Calculated properties

[r2SCAN+SOC] Ba1 Ga2 Pt1 in R-3m, Y replacing Ba, 1 out of 8 (remark: doubtful: it includes the strain energy of another functional's geometry): substitution energy = 0.19 eV
[r2SCAN] (010) Mn2 O8 W1 Zr1 surface in Cmmm, 10.5 Å thick film (remark: not the ground state): ionization potential = 6.24 eV
[mBEEF] (010) Cu2 S2 Se1 Si1 surface in Imm2, 11.0 Å thick film: ionization potential = 4.82 eV
[HSE03] (110) Rh1 Sn4 surface in I4_1/acd, 6.6 Å thick film: work function = 4.39 eV